SrGaAsO [P63mc] by r2SCAN -> hole polaron mass 0.65 m_e
Ti2CrGe2 [P4/mbm, #127] by r²SCAN+SOC -> magnetic anisotropy constant 0.21 MJ/m³, magnetic anisotropy energy 0.10 meV per magnetic atom
VFeRuSi [F-43m, #216] by r²SCAN+SOC -> orbital moments (spins along c, Fe) 0.028 μB, orbital moments (spins along a, Fe) 0.028 μB
NiSb2 contact to Ga2AsSb (001) by r²SCAN with HSE06 band edges (remark: this method failed its lab check) -> electron barrier 0.32 eV, hole barrier 0.09 eV
RuIrBi6 [C2/m], 193Ir Mössbauer spectrum by r²SCAN+rVV10 -> quadrupole splitting (Ir) 0.39 mm/s, field gradient Vzz (Ir) 2.56 ×10²¹ V/m², field gradient's asymmetry (Ir) 0.05
Mn2NiRhN [P4/mmm, #123] by r²SCAN+SOC -> orbital moments (spins along c, Mn) 0.009 μB, orbital moments (spins along a, Mn) 0.014 μB
TiPtGa2 [P4/mmm, #123] by r2SCAN -> field gradient Vzz (Pt) 10.6 ×10²¹ V/m², field gradient's asymmetry (Pt) 0.00
Sc2Ir [Pnma, #62], 193Ir Mössbauer effect by r2SCAN -> quadrupole splitting (Ir) -2.51 mm/s, field gradient Vzz (Ir) -16.2 ×10²¹ V/m², field gradient's asymmetry (Ir) 0.14
Nb2WAu [Cmmm] by r2SCAN -> field gradient Vzz (W) 7.26 ×10²¹ V/m²
SiC (carborundum) [P3m1, #156], negative charge carriers (e⁻) by HSE06+SOC -> Seebeck coefficient at 600 K (doping 1e+18 per cm³) -567 μV/K, Seebeck coefficient at 600 K (doping 1e+20 per cm³) -184 μV/K
InIrSe3 [R-3, #148] by r²SCAN+rVV10 -> field gradient Vzz (Ir) 8.57 ×10²¹ V/m², field gradient's asymmetry (Ir) 0.00, quadrupole coupling size (Ir) 169 MHz, highest NQR line (Ir) 84.6 MHz
NbSeCl3 [P2/c], holes by HSE06+SOC -> highest power factor over relaxation time (600 K) 8.8 ×10¹⁰ W/(m K² s)
hexagonal lanthanum(III) oxide, migration of the Mg interstitial, q = +2 by HSE06 -> migration barrier (within the (0 0 1) plane) 0.65 eV
Pd8AuZn2 [C2/m, #12] by r2SCAN -> field gradient Vzz (Au) 2.61 ×10²¹ V/m², field gradient's asymmetry (Au) 0.52, quadrupole coupling size (Au) 34.5 MHz, highest NQR line (Au) 18.0 MHz
caesium silver antimony chloride double perovskite, using the r2SCAN-rVV10 relaxed structure by G0W0 from HSE06 -> calculated least direct gap 4.24 eV
Pb2VO2(SeO3)2Cl [P21, #4], structure relaxed at the r²SCAN level by evGW0 -> calculated band gap 3.50 eV; vs experiment: Pb2VO2(SeO3)2Cl (monoclinic): band gap 2.41 eV